1. the reaction Si3H8* → SiH3SiHSiH3* + H* on Ru/Si-terminated CsCl-type RuSi(110) precovered with 14.4 Si per nm², 0.97 nm² cell: optB88-vdW//rev-vdW-DF2 (remark: not checked against measurements; the surface itself rearranges) reaction energy at infinite separation of the adsorbed species -0.67 eV